With r2SCAN+rVV10, we obtain for Cu2SiSeS2 (Imm2) a G of 36 GPa and a Young's modulus of 95 GPa.

Calculations on the palladium indium selenide Pd5InSe (P4/mmm) with r2SCAN+rVV10 yield a G of 43 GPa and a Young's modulus of 118 GPa.

Calculations on Cu10In7 (C2/m) with r²SCAN yield a G of 48 GPa and a Young's modulus of 125 GPa.

Calculations on BaZn3Al2 intermetallic (Cmcm) with r²SCAN yield a G of 26 GPa and a Young's modulus of 67 GPa.